Simulation summary

| compound | symmetry | functional | B$_{0}$ [GPa] |
|---|---|---|---|
| 2H delafossite YCuO$_{2}$ | - | r²SCAN | 128 |
| orthorhombic ThRe2SiC | Cmcm | r²SCAN | 231 |
| monoclinic BiScO$_{4}$ | No. 13 | r2SCAN+rVV10 | 153 |
| Ta2Ir6B | Fm-3m | r²SCAN | 332 |
| rhombohedral Pd$_{4}$As$_{3}$Se$_{5}$ | No. 146 | r2SCAN+rVV10 | 106 |
| AuCrO4 | P-1 | r2SCAN+U | 118 |
| tetragonal MgHgSi$_{2}$P$_{4}$ | No. 82 | r²SCAN | 82 |
| ScRhTe | F-43m | r2SCAN+rVV10 | 125 |